First-principles data

Crystal; Space group; Theory; Heat of formation [eV/atom]
Cu3CrW2; P1, #1; r2SCAN; 0.1